Computed values

Task: estimate the PBE0-D3(BJ) result for the gas-phase reaction Ir(iPr-amd)3 + H2O → Ir(OH)(iPr-amd)2 + HiPr-amd (iPr-amd: N,N'-diisopropylacetamidinato) (remark: not checked against measurements; the saddle lies below the separated products; the barrier from the reactants' complex may be much higher).
Answer: H$_{TS}$ − ΣH(separated reactants) at 298 K, one step 86.9 kJ mol⁻¹ and entropic term ΔS‡ of the one-step barrier at 298 K and 1 bar, measured from separated reactants -156 J/(mol K)